DFT results

MACE-MPA-0 (machine-learned potential) run on ScTa2Ga4 (I4/mmm) finished: average volume per atom = 17.2 A^3/atom
MACE-MPA-0 (machine-learned potential) run on Sc2HfIr2 (P-3m1) finished: frequency of the lowest Γ-point optical mode (negative values denote imaginary frequencies) = 104.2 1/cm
HSE06 run on NaCd2AlSe3S (Cm) finished: computed band gap = 2.45 eV
PBEsol run on Sc3GaSe4Te2 (C2) finished: mean interatomic distance between scandium and its 6 nearest neighbouring atoms = 2.743 Å, mean interatomic distance between gallium and its 6 nearest neighbouring atoms = 2.683 Å
r²SCAN run on Ca3YAu4Li4 (Cm) finished: average volume per atom = 21.6 A^3/atom
SevenNet-0 (machine-learned potential) run on TaRe (Pm-3m) finished: average volume per atom = 16.4 A^3/atom
r²SCAN run on Rb2SiF2Cl4 (C2/m) finished: computed minimum vertical band gap = 5.079 eV
PBEsol run on NaY2AgSe4 (P2/m), at p = 2 GPa finished: average volume per atom = 23.0 A^3/atom